Simulation summary

[GGA-PBE] NiAgIn4 (space group I422), (100) surface, 10.2 Å film: work function = 3.83 eV
[GGA-PBE] RuIr (space group P4/mmm), (110) surface, 5.7 Å film: work function = 5.13 eV
[GGA-PBE] (11-20) WC-type CTa surface (space group P-6m2), 9.1 Å thick film: work function = 4.11 eV; vs measured: CTa (Fm-3m): work function = 3.7 eV (approximate, in vacuum)
[PBE+D2] SeTeZr (space group P-3m1), two-dimensional crystal, 3 ML (remark: doubtful): work function = 4.87 eV